{"formula": "Ag₂MgGeO₄", "sg": "No. 7", "case": "temperature: 600, bands: hse06, carriers: electrons, doping: 19", "xc": "derived from AMSET without the carriers' screening of phonons (r2SCAN's bands fitted to HSE06's, with spin-orbit coupling), and from the phonons' Boltzmann equation (r2SCAN)", "figure of merit zT at 600 K and optimal electron doping, with κ_l scaled from its 300 K value": 0.206}